Computed values

Compound; Symmetry; Case; Functional; Remark; Result
Ta₅Al₃C; P6₃/mcm; (101̄0) facet; r²SCAN; -; F adsorption energy (r2SCAN) -1.724 eV
Cs₂Te₃; Cmc2₁; -; HSE06; -; total magnetic moment per atom 0.00 μB/atom
MnGe₂I₆; P3̄1m; -; HSE06; -; calculated VBM–CBM gap 2.97 eV
Zn₈SbP₇Se₈S₁₆; Cm; -; HSE06; -; calculated VBM–CBM gap 2.15 eV
ordered Mg₀.₂₅Hg₀.₇₅S; P4̄3m; -; r²SCAN; -; r2SCAN high-frequency relative permittivity 7.18
MnCo₇; Fm3̄m; (111) facet; r²SCAN; on the MnCo3 side of (111), C next to Co, O to Co and Mn; r2SCAN dissociative adsorption energy of CO₂ (adjacent fragments) -1.31 eV
Sb₂OF₈; C2/c; -; r2SCAN+rVV10; -; total magnetic moment per atom 0.00 μB/atom
TiNiGe; Pnma; (210) facet; r²SCAN; on (210), next to Ni and Ti; r2SCAN dissociative adsorption energy of CH₄ (adjacent fragments) 0.06 eV
CaZn2Al2; I4/mmm; (112) surface; r2SCAN+rVV10; -; surface energy γ 1.17 J/m²
ZrNi₃Si₂; C2/m; (113̄) facet, spin-restricted; r²SCAN; -; electron work function 4.64 eV
Al₃O₃N; R3̄m; -; r2SCAN+rVV10; -; average volume per atom 9.0 Å3/atom
MgZnTeSe; R3m; -; r2SCAN+rVV10; -; "theoretical density 4.51 g/cc; energy relative to competing phases 38 meV atom⁻¹; cohesive energy Ec 3.14 eV/atom"
NiAuIn2; P-3m1; -; r²SCAN; -; average volume per atom 19.7 Å3/atom
Rh4In3Ga; P4/mmm; -; r²SCAN; -; ΔHf -0.56 eV/atom
double perovskite Ba2MgWO6; Fm-3m; -; HSE06 with spin-orbit coupling where it matters, over all directions; -; effective mass of electrons 1.21 m_e
Sc₃MgCu₄; R3̄m; -; r²SCAN; -; "particle elongation (Gibbs–Wulff construction) 1; Wulff shape flatness 1.014; percentage of total facet area from the dominant form in the equilibrium morphology 39 %; area-averaged γ of the equilibrium crystal shape (ECS) 1.39 J/m²; E_f of a 5 nm nanoparticle -0.048 eV/atom; equilibrium morphology sphericity 0.94"